{"compound": "orthorhombic BiAgTlF6", "space_group": "No. 65", "method": "G0W0 from HSE06", "min. Eg^dir (G0W0, HSE06 start) [eV]": 4.54, "difference between the lowest direct and fundamental band gaps (E_dir − Eg) from G₀W₀ on top of HSE06 [eV]": 0.31}
{"compound": "hexagonal Mo3RbSe3", "space_group": "No. 176", "system": "start: HSE06", "method": "G0W0 from HSE06", "min. Eg^dir (G0W0, HSE06 start) [eV]": 0.52, "difference between the lowest direct and fundamental band gaps (E_dir − Eg) from G₀W₀ on top of HSE06 [eV]": 0.02}